Simulation summary

anatase (TiO₂), Sc incorporated on the Ti sublattice (Sc(Ti)), q = 0, S = 1/2, approximately C_2v symmetry by DD-PBE0 on HSE06 geometries (remark: a lower, rearranged state exists) -> spin population summed over all O atoms 1.06 electrons, spin population summed over all Sc atoms 0.00 electrons, spin population summed over all Ti atoms -0.06 electrons